Calculations on the vacancy-vacancy pair (VSi–VO) in alpha-quartz silica (P3_221) (total magnetic moment 0 μB for q = +2 and 1 μB for q = +1, metastable configuration at q = +2) with HSE06 hybrid DFT (remark: a lower electronic state was found; it has rearranged away from the named sites; one charge is never the lowest (negative U); an unsure charge correction; one vibration describes it poorly; such values missed their lab check) yield an effective phonon energy (charge +2, along the +2/+1 configuration coordinate) of 48 meV, a Huang Rhys factor (charge +1, from the geometry of charge +2) of 110 and an effective phonon energy (charge +1, along the +2/+1 configuration coordinate) of 35 meV. With HSE06 hybrid DFT, we obtain for Sr on Hf's site in monoclinic HfO2 (P21/c) (net spin 1 μB at charge +1 and 0 μB at charge 0, in a metastable form at charge 0) (remark: such values missed their lab check) an effective phonon energy (charge +1, along the +1/0 configuration coordinate) of 30 meV, a relaxation energy (charge 0, from the geometry of charge +1) of 1.52 eV, a Huang Rhys factor (charge 0, from the geometry of charge +1) of 41, an effective phonon energy (charge 0, along the +1/0 configuration coordinate) of 33 meV and an emission width at 0 K (electron capture at charge +1) of 0.63 eV. Calculations on a vacant In site (VIn) in IGZO (P2/m) (cation-ordered structure, In site coordinated by 6 O, average distance 2.19 Å, total magnetic moment 1 μB for q = -2 and 0 μB for q = -3) with r2SCAN meta-GGA (remark: such values missed their lab check) yield an effective phonon energy (charge -2, along the -2/-3 configuration coordinate) of 28 meV, a relaxation energy (charge -3, from the geometry of charge -2) of 0.39 eV, a Huang Rhys factor (charge -3, from the geometry of charge -2) of 7.5, an effective phonon energy (charge -3, along the -2/-3 configuration coordinate) of 34 meV and an emission width at 0 K (electron capture at charge -2) of 0.36 eV. Calculations on interstitial O in α-Al2O3 (R-3c) (net spin 2 μB at charge +2 and 1 μB at charge +1) with HSE06 hybrid DFT (remark: the same atoms are lower as another defect; the spin is unsure; such values missed their lab check) yield an effective phonon energy (charge +2, along the +2/+1 configuration coordinate) of 48 meV, a relaxation energy (charge +1, from the geometry of charge +2) of 1.58 eV, a Huang Rhys factor (charge +1, from the geometry of charge +2) of 24, an effective phonon energy (charge +1, along the +2/+1 configuration coordinate) of 58 meV and an emission width at 0 K (electron capture at charge +2) of 0.73 eV. With r2SCAN meta-GGA, we obtain for interstitial Si (Si_i) in beta-silicon nitride (total magnetic moment 1 μB for q = +3 and 0 μB for q = +2, metastable configuration at q = +2) (remark: one charge would lose its carrier to a band; such values missed their lab check) an effective phonon energy (charge +3, along the +3/+2 configuration coordinate) of 51 meV, a relaxation energy (charge +2, from the geometry of charge +3) of 1.19 eV, a Huang Rhys factor (charge +2, from the geometry of charge +3) of 24, an effective phonon energy (charge +2, along the +3/+2 configuration coordinate) of 44 meV and an emission width at 0 K (electron capture at charge +3) of 0.66 eV. With DD-r2SCAN, we obtain for an interstitial N atom (N_i) in wurtzite zinc oxide (P6_3mc) (total magnetic moment 1 μB for q = +2 and 2 μB for q = +1, metastable configuration at q = +2) (remark: one charge is never the lowest (negative U); such values missed their lab check) an effective phonon energy (charge +2, along the +2/+1 configuration coordinate) of 24 meV, a relaxation energy (charge +1, from the geometry of charge +2) of 1.49 eV, a Huang Rhys factor (charge +1, from the geometry of charge +2) of 51, an effective phonon energy (charge +1, along the +2/+1 configuration coordinate) of 27 meV and an emission width at 0 K (electron capture at charge +2) of 0.52 eV. With r2SCAN meta-GGA, we obtain for the H-vacancy pair (H_i–Va_O) in c-indium oxide (total magnetic moment 1 μB for q = +2 and 0 μB for q = +1, metastable configuration at q = +2) (remark: one charge is never the lowest (negative U); the pair isn't bound at some charges; one vibration describes it poorly; such values missed their lab check) an effective phonon energy (charge +2, along the +2/+1 configuration coordinate) of 78 meV and an effective phonon energy (charge +1, along the +2/+1 configuration coordinate) of 49 meV. With HSE06 hybrid DFT, we obtain for O-site S (SO) in magnesium oxide (Fm-3m) (net magnetization 0 μB (q = +2), 1 μB (q = +1)) (remark: one vibration describes it poorly; such values missed their lab check) an effective phonon energy (charge +2, along the +2/+1 configuration coordinate) of 71 meV, a Huang Rhys factor (charge +1, from the geometry of charge +2) of 94, an effective phonon energy (charge +1, along the +2/+1 configuration coordinate) of 35 meV and an emission width at 0 K (electron capture at charge +2) of 0.87 eV. Calculations on O-site N (NO) in monoclinic gallium oxide (O sublattice position coordinated by 3 Ga atoms, mean separation 1.91 Å, total spin magnetization 1 μB (charge state +4), 0 μB (charge state +3)) with r2SCAN meta-GGA (remark: it has rearranged away from the named sites; the same atoms are lower as another defect; one charge is never the lowest (negative U); the spin is unsure; such values missed their lab check) yield an effective phonon energy (charge +4, along the +4/+3 configuration coordinate) of 32 meV, a relaxation energy (charge +3, from the geometry of charge +4) of 1.58 eV, a Huang Rhys factor (charge +3, from the geometry of charge +4) of 39, an effective phonon energy (charge +3, along the +4/+3 configuration coordinate) of 36 meV and an emission width at 0 K (electron capture at charge +4) of 0.56 eV. With DD-r2SCAN, we obtain for a vacancy of In in CuAu-I ordered InGaAs2 (P-4m2) (net spin 1 μB at charge 0 and 2 μB at charge -1) (remark: such values missed their lab check) an effective phonon energy (charge 0, along the 0/-1 configuration coordinate) of 10 meV, a relaxation energy (charge -1, from the geometry of charge 0) of 0.31 eV, a Huang Rhys factor (charge -1, from the geometry of charge 0) of 26, an effective phonon energy (charge -1, along the 0/-1 configuration coordinate) of 12 meV and an emission width at 0 K (electron capture at charge 0) of 0.10 eV. Calculations on Zr-site Si (SiZr) in monoclinic zirconia (P2_1/c) (total magnetic moment 1 μB for q = +1 and 0 μB for q = 0, metastable configuration at q = +1) with HSE06 hybrid DFT (remark: such values missed their lab check) yield an effective phonon energy (charge +1, along the +1/0 configuration coordinate) of 36 meV, a relaxation energy (charge 0, from the geometry of charge +1) of 1.56 eV, a Huang Rhys factor (charge 0, from the geometry of charge +1) of 35, an effective phonon energy (charge 0, along the +1/0 configuration coordinate) of 41 meV and an emission width at 0 K (electron capture at charge +1) of 0.67 eV.